Calculated properties

amorphous oxide of In and Ga in the atomic ratio 1:5, O atom (bonded to 1 In and 2 Ga; 2.70 Å from the defect) at an O vacancy holding one H (charge +1; as H on metal; the missing O was bonded to 1 In and 2 Ga; nearest metals Ga at 1.7 Å, Ga at 1.8 Å, In at 2.6 Å, Ga at 3.3 Å and In at 3.7 Å)
functional: DFT-r2SCAN
remark: such values missed their lab check; a learned potential made the glass
quadrupole coupling C_Q of ¹⁷O: 4.18 MHz
field-gradient asymmetry η: 0.38

amorphous mixed oxide of indium, gallium and zinc in the atomic proportions 1:4:1, O atom (bonded to 3 Ga; 3.69 Å from the defect) at interstitial H (charge +1; as a hydroxyl; nearest metals Ga at 2.4 Å, Ga at 2.6 Å, In at 2.6 Å, Zn at 2.8 Å and In at 3.3 Å)
functional: DFT-r2SCAN
remark: such values missed their lab check; a learned potential made the glass; includes a lasting rearrangement of the glass; the sign means little, as η is near 1
quadrupole coupling C_Q of ¹⁷O: 6.19 MHz
field-gradient asymmetry η: 0.92

amorphous oxide of In and Ga in the atomic ratio 2:1, O atom (bonded to 2 In and 1 Ga at 1.86 to 2.07 Å), quenched structure 3, no defects
functional: LAK on r2SCAN geometries
remark: such values missed their lab check; a learned potential made the glass
quadrupole coupling C_Q of ¹⁷O: 4.92 MHz

a-InGaZnO4 (cooling rate 270 K/ps), O atom (bonded to 1 In, 1 Ga and 2 Zn; 3.76 Å from the defect) at interstitial H (charge +1; as a hydroxyl; nearest metals Ga at 2.4 Å, Zn at 2.5 Å, Ga at 3.2 Å, Ga at 3.3 Å and In at 3.4 Å)
functional: LAK on r2SCAN geometries
remark: such values missed their lab check; a learned potential made the glass
quadrupole coupling C_Q of ¹⁷O: 2.36 MHz